Computed values

Formula  Space group  System  Functional  Remark  Result
monoclinic CdZnTe2  Pm  -  optPBE-vdW  -  hole eff. mass (directional harmonic avg.) 0.202 mₑ
tetragonal SbOBr  P4/nmm  ε_biax = +3% in the (001) plane  OFR2  -  hole eff. mass (directional harmonic avg.) 0.833 mₑ
triclinic C6H16Al2Cl4N2  P-1  external pressure of 1.5 GPa  GLLB-SC  -  hole eff. mass (directional harmonic avg.) 3.001 mₑ
trigonal ScAl6GaN8  P3m1  -  r²SCAN  -  hole eff. mass (directional harmonic avg.) 0.808 mₑ; 50th-percentile optical transition energy 8.726 eV
NaTlIn2Cl4  P2/m  -  r²SCAN  doubtful  hole eff. mass (directional harmonic avg.) 0.391 mₑ
RbVN2  Fd-3m  on the lattice of CsVN2  GGA-PBEsol  doubtful  hole eff. mass (directional harmonic avg.) 0.254 mₑ
monoclinic Ca2BiNbO6  C2/m  -2% [010] uniaxial strain  r²SCAN  -  hole eff. mass (directional harmonic avg.) 0.539 mₑ; strain energy E_s 2.981 meV per atom; applied uniaxial stress (σ > 0 for tension) -3.185 GPa
rhombohedral SrCaS2O8  R-3  -1.6% [0001] uniaxial strain  LAK  -  hole eff. mass (directional harmonic avg.) 3.016 mₑ
tetragonal Sn2TiPbO6  P4mm  -  r²SCAN  -  hole eff. mass (directional harmonic avg.) 0.561 mₑ
triclinic C6H22Br4N2Sn  P-1  -  r²SCAN  -  hole eff. mass (directional harmonic avg.) 2.924 mₑ
trigonal Ga2Al4As5P  P3m1  -  r²SCAN  -  hole eff. mass (directional harmonic avg.) 0.250 mₑ; 50th-percentile optical transition energy 4.740 eV
orthorhombic Sn2SeTe  Pmn21  +0.8% [100] uniaxial strain  TASK  -  hole eff. mass (directional harmonic avg.) 0.200 mₑ
monoclinic InSbF6  C2/m  +3% [100] uniaxial strain  GGA-PBEsol  doubtful  hole eff. mass (directional harmonic avg.) 1.154 mₑ
hexagonal SnC  P63mc  -  LDA  -  hole eff. mass (directional harmonic avg.) 0.245 mₑ
InGa7Se7S  P3m1  +1% biaxial strain in the (0001) plane  PBEsol+D3(BJ)  -  hole eff. mass (directional harmonic avg.) 0.234 mₑ
TaSbO5  Pmc21  -  WC  -  hole eff. mass (directional harmonic avg.) 2.163 mₑ
monoclinic La2ScInO6  C2/m  -  GGA-PBEsol  doubtful  hole eff. mass (directional harmonic avg.) 1.859 mₑ
SrCdSSe  R3m  -  LDA+U  -  hole eff. mass (directional harmonic avg.) 0.463 mₑ
RbOsF6  R-3m  -  HSE06  doubtful  hole eff. mass (directional harmonic avg.) 6.550 mₑ
TiP2O6F2  P-3m1  -  rev-vdW-DF2  doubtful  hole eff. mass (directional harmonic avg.) 1.962 mₑ
Bi2WO6  Aea2  -  HSE06  doubtful  hole eff. mass (directional harmonic avg.) 6.163 mₑ
ZnWO4  P2/c  at 10 GPa  GGA-PBEsol  doubtful  hole eff. mass (directional harmonic avg.) 1.018 mₑ
SiGe  P3m1  -  GGA-PBEsol  -  hole eff. mass (directional harmonic avg.) 0.164 mₑ
rhombohedral Cd2Mg5S7  R3m  -  r²SCAN  -  hole eff. mass (directional harmonic avg.) 0.682 mₑ